Computed values

oxygen vacancy with incorporated hydrogen near the interface of amorphous SiO<sub>2</sub> on amorphous InGaZnO<sub>4</sub>, model 2, 0.5 Å into the amorphous SiO2 from interface 2; r2SCAN (remark: one site in one model; shallow levels aren't counted; the passivant doesn't stay bonded at the defect; its depth differs with its charge); equilibrium charge state for E<sub>F</sub> = E<sub>VBM</sub> of a-InGaZnO<sub>4</sub> 3 e; stable charge state with the Fermi level at the conduction band minimum of a-InGaZnO<sub>4</sub> 1 e
interstitial O near the interface of amorphous Al2O3 on amorphous InGaZnO4, 2.3 Å into the amorphous InGaZnO4 from interface 1, bonded to 2 O at charge +2, bonded to 2 Ga + 1 Zn at charge -2; r2SCAN (remark: one site in one model; shallow levels aren't counted; includes a wider rearrangement of the stack; the defect moves or rebonds away from this site); equilibrium charge state for E<sub>F</sub> = E<sub>VBM</sub> of a-InGaZnO<sub>4</sub> 2 e; stable charge state with the Fermi level at the conduction band minimum of a-InGaZnO<sub>4</sub> -2 e
O-vacancy defect near the interface of an amorphous HfO<sub>2</sub> film on amorphous InGaZnO<sub>4</sub>, 6.3 Å into the amorphous InGaZnO4 from interface 1, at a site bonded to 2 Ga + 1 In; HISS (remark: one site in one model; shallow levels aren't counted; a nearby site is lower; a lower state of another sort isn't counted; includes a wider rearrangement of the stack; a lower structure may be missing); equilibrium charge state for E<sub>F</sub> = E<sub>VBM</sub> of a-InGaZnO<sub>4</sub> 2 e; stable charge state with the Fermi level at the conduction band minimum of a-InGaZnO<sub>4</sub> 0.00 e